First-principles data

| crystal | space group | theory | result |
|---|---|---|---|
| defect chalcopyrite CdAl2Te4 | - | r2SCAN shifted to the HSE06 gap with spin–orbit coupling | refractive index at 589 nm (across c) 2.97; refractive index at 589 nm (along c) 2.96 |
| monoclinic PdSnS4 | No. 12 | r2SCAN+rVV10 shifted to the HSE06 gap | refractive index at 589 nm (at 26° from c) 4.52; refractive index at 589 nm (along b) 4.85; refractive index at 589 nm (at 16° from a) 4.95 |
| triclinic C26H42Cl4N4O | No. 1 | r2SCAN+rVV10 shifted to the HSE06 gap | refractive index at 589 nm (at 38° from c) 1.63; refractive index at 589 nm (at 16° from a) 1.76; refractive index at 589 nm (at 26° from b) 1.77 |
| monoclinic CsV(PO4)2 | No. 12 | r2SCAN shifted to the HSE06 gap | refractive index at 589 nm (at 17° from c) 2.20; refractive index at 589 nm (along b) 2.37; refractive index at 589 nm (at 22° from a) 2.38 |
| MgCoSiO4 olivine | - | r2SCAN+U shifted to the HSE06 gap | refractive index at 589 nm (along a) 1.72; refractive index at 589 nm (along b) 1.74; refractive index at 589 nm (along c) 1.77 |
| HgZnCl2 | I4/mcm | r2SCAN+rVV10 shifted to the HSE06 gap | refractive index at 589 nm (across c) 1.89; refractive index at 589 nm (along c) 1.49 |
| trigonal LiEuNiF6 | No. 163 | r2SCAN+U shifted to the HSE06 gap | refractive index at 589 nm (across c) 1.53; refractive index at 589 nm (along c) 1.55 |
| monoclinic Tl2US2F2 | No. 12 | r2SCAN+rVV10 shifted to the HSE06 gap | refractive index at 589 nm (at 21° from a) 2.41; refractive index at 589 nm (at 18° from c) 2.91; refractive index at 589 nm (along b) 3.08 |
| orthorhombic Rb2BeSe2 | No. 72 | r2SCAN+rVV10 shifted to the HSE06 gap | refractive index at 589 nm (along a) 2.06; refractive index at 589 nm (along b) 2.07; refractive index at 589 nm (along c) 2.13 |
| tetragonal MnRhTaO6 | No. 102 | r2SCAN+U shifted to the HSE06 gap | refractive index at 589 nm (across c) 2.90; refractive index at 589 nm (along c) 2.99 |
| C12H19NOZn | P-1 | r2SCAN+rVV10 shifted to the HSE06 gap | refractive index at 589 nm (at 25° from a) 1.59; refractive index at 589 nm (at 36° from c) 1.77; refractive index at 589 nm (at 54° from c) 1.78 |
| monoclinic BiAu3O6 | No. 12 | r2SCAN shifted to the HSE06 gap | refractive index at 589 nm (at 40° from c) 2.42; refractive index at 589 nm (along b) 3.18; refractive index at 589 nm (at 45° from a) 3.21 |